DFT results

Formula & Symmetry & Case & Functional & Result \\
\hline
PrGaTe2 & Cmcm & temperature: 300 & Boltzmann equation in r²SCAN+rVV10 & average phonon linewidth-to-frequency ratio at 300 K from the Boltzmann transport equation with r2SCAN 1.06 %; fraction of the phonon thermal conductivity carried by interband tunneling at 300 K (r2SCAN BTE) 2.04 % \\
TlAgO$_{2}$ & R-3m & - & r2SCAN & V/N 16.3 Å³/atom \\
Cu$_{2}$CdSiSe$_{3}$S & Cm & - & HSE06, of the electrons alone, at long wavelengths & birefringence Δn 0.051; RI 2.599 \\
Zr$_{3}$Co$_{8}$Ga & R3m & - & r2SCAN & D$_{calc}$ 8.35 g/cm3; energy relative to the most stable decomposition products 64 meV/atom; cohesive energy of the solid 5.03 eV per atom; total DOS at the Fermi energy 0.98 per eV per atom \\